compound, space group, functional, max abs(m) in Mn atomic spheres [μ_B]
Ca3Mn2WO9, P21/c, HSE, 3.38